formula	space group	system	theory	remark	result
Sn4S5Se2Te	Cm	-	PET-MAD-S 1.6 (machine-learned potential)	-	mean atomic volume 25.8 Å³/atom
Sn3Ge	C2/m	+1.5% uniaxial strain along [100]	SevenNet-0 (machine-learned potential)	doubtful: it relaxed to a cell whose proportions differ from the given one's by over 8%	energy relative to the unstrained structure 1.609 meV/atom; stress along the uniaxial loading direction (positive for tension) 1.254 GPa